DFT results

Crystal & Symmetry & System & Functional & Remark & Result \\
\hline
P$_4$VZr$_3$ & P3m1, #156 & - & DFT-HSE06 & - & lowest optical phonon at the zone centre (negative if imaginary) 116.3 cm⁻¹ \\
MgCdSeS & Pmm2 & -2.25% biaxial strain in the (001) plane, other dimensions held & DFT-r2SCAN & - & energy relative to the unstrained cell 12.02 meV/atom; mean in-plane stress, positive in tension -4.417 GPa \\
MgS$_3$Se$_2$Zn$_4$ & R3m, #160 & - & DD-r2SCANH & - & calculated band gap 3.18 eV \\
AgCuPd & P3m1, #156 & - & DFT-PBEsol & - & lowest optical phonon at the zone centre (negative if imaginary) 78.73 cm⁻¹; resistivity from phonons at 300 K (in the basal plane) 3.180 μΩ cm; resistivity from phonons at 300 K (along c) 3.203 μΩ cm; electron-phonon coupling constant λ 0.131; electrons' mean free path at 300 K 30.98 nm \\
Al$_4$ScTa & F-43m, #216 & - & optB88-vdW & - & density of states within about 0.2 eV of the Fermi level 0.278 states/eV per atom \\
MgTiZnGa & Pmmm & - & HISS & without LO-TO splitting & highest zone-center phonon frequency 336 cm-1 \\
Be$_2$CdTe$_4$Zn & Pc, #7 & - & DFT-PBEsol & - & formation energy -0.35 eV/atom \\
CdO$_6$TeTi & P312, #149 & - & DFT-PBEsol & - & shear modulus (Hill average) 47.02 GPa; Young's modulus (Hill average) 125.1 GPa; elastic constant C11 255.2 GPa; elastic constant C12 137.7 GPa; elastic constant C13 70.55 GPa \\
Fr$_4$P$_2$Zn & R-3m, #166 & - & DFT-HSE06 & - & lowest optical phonon at the zone centre (negative if imaginary) 27.52 cm⁻¹ \\
Cd$_3$Hg$_3$Se$_5$Te & P3m1, #156 & (10-10) in-plane biaxial strain of -1% & PET-OMat-S (machine-learned potential) & - & volume 31.0 Å³/atom \\
Mo$_2$NbSi$_8$W & Pmmm, #47 & - & DFT-r2SCAN & - & density 7.016 g/cm³; mean distance to the nearest neighbour 2.611 Å; lattice constant a 3.216 Å; lattice constant b 6.450 Å; lattice constant c 7.911 Å; mean distance from the Nb site to its 10 nearest neighbours 2.655 Å \\
C$_2$GePb$_3$ & Imm2, #44 & - & DFT-HSE06 & - & density of states within about 0.2 eV of the Fermi level 0.116 states/eV per atom \\